the study of adsorption in HSE06+D4 (starting from r²SCAN's structures) gives a (001)-oriented Ti3ReRh2 surface (P4/mmm) an energy of adsorption of OH from the D4-corrected HSE06 hybrid functional of -2.07 eV, a ΔE_ads of Cl (HSE06-D4) of -2.77 eV and a ΔΔE_ads(Cl − OH) with the D4-corrected HSE06 hybrid functional of -0.70 eV.
the study of adsorption in HSE06+D4 (starting from r²SCAN's structures) gives a (010)-oriented Y2Ni2In surface (Cmmm) an energy of adsorption of OH from the D4-corrected HSE06 hybrid functional of -1.91 eV, a ΔE_ads of Cl (HSE06-D4) of -2.75 eV and a ΔΔE_ads(Cl − OH) with the D4-corrected HSE06 hybrid functional of -0.84 eV.
the study of adsorption in HSE06+D4 (starting from r²SCAN's structures) predicts that a (110)-oriented zircon-type LuVO4 surface has an energy of adsorption of OH from the D4-corrected HSE06 hybrid functional of 1.96 eV.
the study of adsorption in HSE06+D4 (starting from r²SCAN's structures) predicts that a (110)-oriented Sm2Ge2O7 surface (C2/m) has an energy of adsorption of OH from the D4-corrected HSE06 hybrid functional of 1.91 eV.
the study of adsorption in HSE06+D4 (starting from r²SCAN's structures) predicts that a (0001)-oriented Ni5Cu3 surface (R-3m) has an energy of adsorption of OH from the D4-corrected HSE06 hybrid functional of -0.87 eV, a ΔE_ads of Cl (HSE06-D4) of -1.90 eV and a ΔΔE_ads(Cl − OH) with the D4-corrected HSE06 hybrid functional of -1.03 eV.
the study of adsorption in HSE06+D4 (starting from r²SCAN's structures) predicts that the (171) surface of Zr2CuGe4 (Cmcm) has an energy of adsorption of OH from the D4-corrected HSE06 hybrid functional of -1.387 eV.
the study of adsorption in HSE06+D4 (starting from r²SCAN's structures) gives a (01-12)-oriented Sr3MgTa2O9 surface (P-3m1) an energy of adsorption of OH from the D4-corrected HSE06 hybrid functional of 1.07 eV.
the study of adsorption in HSE06+D4 (starting from r²SCAN's structures) gives the (100) surface of Cu2SiS3 (Imm2) (remark: at this coverage) an energy of adsorption of OH from the D4-corrected HSE06 hybrid functional of -0.87 eV and a ΔΔE_ads(O − OH) with the D4-corrected HSE06 hybrid functional of 2.31 eV.
the study of adsorption in HSE06+D4 (starting from r²SCAN's structures) gives a (001)-oriented Ca2LaFe2GaO8 surface (Pm) an energy of adsorption of OH from the D4-corrected HSE06 hybrid functional of 0.14 eV.
the study of adsorption in HSE06+D4 (starting from r²SCAN's structures) predicts that a (111)-oriented Zr5TaC6 surface (C2/m) has an energy of adsorption of OH from the D4-corrected HSE06 hybrid functional of -1.525 eV.
the study of adsorption in HSE06+D4 (starting from r²SCAN's structures) gives the (011) surface of jimboite (Mn3(BO3)2) an energy of adsorption of OH from the D4-corrected HSE06 hybrid functional of 0.20 eV.
the study of adsorption in HSE06+D4 (starting from r²SCAN's structures) gives a (11-1)-oriented Zn4O(AsO4)2 surface (P2_1/c) an energy of adsorption of OH from the D4-corrected HSE06 hybrid functional of 2.19 eV.